Crystal  Space group  Case  Method  Remark  ∫(ρ↑ − ρ↓) dV over the atom's Voronoi cell [electrons]
HfO2  Pca21  C on O's site next to Y on Hf's site, charge 0, spin 1/2, on the O site with 4 Hf at a mean 2.18 Å, about C1 symmetry, nucleus: Y with 7 O at 2.16 to 3.00 Å and 1 C at 2.59 Å, part of the defect, 2.59 Å from the atom with the most spin  PBEsol on HSE06 geometries  the electron may be partly the host's own  0.027